Calculated properties

With r²SCAN with semicore states, we obtain for an In atom (bonded to 6 O at 2.06 to 2.30 Å) in amorphous InGaZnO4 of low density (5.53 g/cm³) (defect-free, quenched sample 8) (remark: such values missed their lab check, which had only other elements; a learned potential made the glass) a quadrupole coupling constant C_Q of ¹¹⁵In of -216 MHz.